Calculated properties

Crystal	Space group	Method	Result
Hf₂CoIn	Fm3̄m, No. 225	DFT (r2SCAN)	Q_LSP (−ε′/ε″) at 633 nm 0.00; reflectivity R(λ = 633 nm) 55 %; ⟨ε_2^inter⟩ (λ = 800–2500 nm) 24.1; mean absorption cross section per unit volume of a small sphere in water at wavelengths from 700 to 1350 nm 3.3 μm² per μm³; mean absorption cross section per unit volume of a small sphere in water at wavelengths from 400 to 700 nm 12.0 μm² per μm³
Nb₃B₄	Immm, No. 71	DFT (r2SCAN)	Q_LSP (−ε′/ε″) at 633 nm 0.00; polarization contrast in reflectance at 633 nm 3 points; ⟨ε_2^inter⟩ (λ = 800–2500 nm) 33.3; mean absorption cross section per unit volume of a small sphere in water at wavelengths from 700 to 1350 nm 5.6 μm² per μm³; mean absorption cross section per unit volume of a small sphere in water at wavelengths from 400 to 700 nm 13.7 μm² per μm³
Sc₄Co₇Ge₆	Im3̄m, No. 229	r2SCAN+rVV10	Q_LSP (−ε′/ε″) at 633 nm 0.00; reflectivity R(λ = 633 nm) 58 %; ⟨ε_2^inter⟩ (λ = 800–2500 nm) 28.4; mean absorption cross section per unit volume of a small sphere in water at wavelengths from 700 to 1350 nm 3.12 μm² per μm³; mean absorption cross section per unit volume of a small sphere in water at wavelengths from 400 to 700 nm 12.5 μm² per μm³